Calculated properties

crystal, symmetry, functional, mean distance from the Cl site to its 6 nearest neighbours [Å]
Cs2TlInCl4, P2/m, hybrid DFT (HSE06), 3.384